Computed values

| Compound | Space group | System | Theory | Result |
|---|---|---|---|---|
| hexagonal HfTe | P-6m2 | Te_i^×, 36-atom simulation cell, Te-rich chemical potentials | r²SCAN | energy of formation 5.20 eV |
| cubic AlNiPdRh(110) surface | F-43m | d_slab = 8.4 Å | PBEsol+DMFT | largest paramagnetic-state d-shell local moment at long times 0.846 μ_B; largest equal-time local magnetic moment of any d shell 1.134 μ_B; quasiparticle mass renormalization 5.303 |